Calculated properties

[r2SCAN+U, with Gd³⁺ and U = 5 eV] GdAlO3 perovskite (space group Pnma), U: 5, valence: 3: position of the highest occupied 4f level (r2SCAN+U) = -4.8 eV, r2SCAN+U energy of the lowest unoccupied 4f state = 7.0 eV